formula & theory & remark & result \\
\hline
tetragonal AgAlSe$_2$(101)/cubic KMgF$_3$(110) interface & r²SCAN+rVV10 & - & work per unit area to separate the interface into two free surfaces 0.79 J m-2; shortest distance across the interface 1.78 Å; interfacial dipole energy 1.15 eV \\
Pb(111) on MgF$_2$(110) & r²SCAN+rVV10 & this method failed a lab check: a work of adhesion's change between two substrates & reversible work per unit area to separate the interface into two free surfaces 0.33 J m-2; min(W$_{sep}$, 2γ_metal) 0.33 J m-2; θ$_c$ 107 ° \\
hexagonal Hf(10$\bar{1}$0)/cubic BaSe(100) interface & r²SCAN+rVV10 & this method failed a lab check: work of separation & work per unit area to separate the interface into two free surfaces 1.13 J m-2 \\
cubic MgAg(111)/hexagonal YSi$_2$(11$\bar{2}$0) interface & r²SCAN+rVV10 & - & work per unit area to separate the interface into two free surfaces 1.56 J m-2; shortest distance across the interface 2.48 Å; interfacial contact potential 0.11 eV \\
Au(001) on B-ended TiB2(0001) (aluminium diboride structure) & r²SCAN+rVV10 & - & reversible work per unit area to separate the interface into two free surfaces 2.99 J m-2; min(W$_{sep}$, 2γ_metal) 2.79 J m-2; θ$_c$ 0 °; interfacial distance 2.06 Å \\
RuAl(110) on tetragonal zirconia-structured HfO$_2$(001) & r²SCAN+rVV10 & this method failed a lab check: a work of adhesion's change between two substrates & reversible work per unit area to separate the interface into two free surfaces 1.52 J m-2; min(W$_{sep}$, 2γ_metal) 1.52 J m-2; θ$_c$ 116 ° \\
cubic Pd$_3$Sn(100)/body-centered cubic Mo(100) interface & r²SCAN+rVV10 & - & work per unit area to separate the interface into two free surfaces 4.03 J m-2; shortest distance across the interface 2.52 Å; interfacial contact potential 0.98 eV \\
cubic InAs(110)/orthorhombic GeS(100) interface & r²SCAN+rVV10 & - & work per unit area to separate the interface into two free surfaces 0.32 J m-2; shortest distance across the interface 3.11 Å; interfacial dipole energy -0.01 eV \\